Cs$_{2}$SiAs$_{2}$ (No. 72), neutral Li at an interstitial site (Li$_{i}$), vs. pure elements, 30 atoms/cell by PBE+D3(BJ) (remark: doubtful: it includes the strain energy of another functional's geometry) => defect formation energy 0.85 eV
ordered Ga$_{0.8}$Al$_{0.2}$P (No. 160), (11$\bar{2}$0) slab, film thickness 3.8 Å by vdW-DF-cx => electron affinity χ 3.62 eV
wurtzite gallium(III) antimonide (No. 186), (10$\bar{1}$0) slab, film thickness 11.2 Å by LDA => ionization potential (IP) 4.61 eV; vs observed: GaSb (F-43m): ionisation energy 4.76 eV
ZrPtSe$_{2}$Te$_{2}$, substitutional Bi on the Te site (Bi$_{Te}$) (next to 2 Pt and 1 Zr) in a sheet, doped with 25% bismuth by revPBE (remark: doubtful) => vacuum work function 4.85 eV
Cd3ZnTeSe3 (R3m) by RPBE (remark: doubtful: it includes the strain energy of another functional's geometry) => alloy formation enthalpy from the P$\bar{4}$3m parent compounds Cd$_{3}$ZnTe$_{4}$ and Cd$_{3}$ZnSe$_{4}$ 10.97 meV/atom
TiMoN2 (Pmm2), neutral Ti vacancy, 32-atom cell, from the pure elements by PBEsol => defect formation energy 5.34 eV
Sc2GaN3 (P-3m1), (10-10) surface, 8.2 Å film by PET-OMAD-S (machine-learned potential) => surface energy γ 2.80 J m⁻²
CoFe (R-3m), (11-20) surface, 7.6 Å film by LDA => vacuum work function 3.77 eV
tetradymite-type Bi$_{2}$Te$_{2}$Se, 2D form, 2 layers thick by r²SCAN => electron band mass 0.10 m_e
D022 VPd$_{3}$ (No. 139), (100) slab, film thickness 5.7 Å by PBE+rVV10L => average DOS within approximately ±0.2 eV of the Fermi level 1.098 states/eV per atom, spin polarization near the Fermi level 57.73 %, largest single-site spin moment (m$_{max}$) 1.622 Bohr magnetons
HfInC$_{2}$ (No. 10) by MS2 => average DOS within approximately ±0.4 eV of the Fermi level 0.413 states/eV per atom
ordered Mg$_{0.25}$Cd$_{0.75}$Te (No. 160), (11$\bar{2}$0) slab, film thickness 9.2 Å by PBEsol => calculated direct band gap 1.665 eV
FeMoSi$_{2}$ (No. 4), (001) slab, film thickness 9.4 Å by r²SCAN (remark: doubtful) => vacuum work function 3.84 eV
Heusler MnCo$_{2}$Si (No. 225), (110) slab, film thickness 5.9 Å by PBEsol => vacuum work function 4.85 eV
MgAl$_{2}$ (No. 65), (010) slab, film thickness 18.9 Å by r²SCAN (remark: doubtful: it includes the strain energy of another functional's geometry) => surface energy γ 0.86 J m⁻²
Mg$_{3}$FCl$_{5}$ (No. 156), neutral missing F atom (v$_{F}$), periodic cell with 36 atoms by PBE+D3(BJ) => total spin magnetic moment of the cell 1 Bohr magnetons, largest single-site spin moment (m$_{max}$) 0.031 Bohr magnetons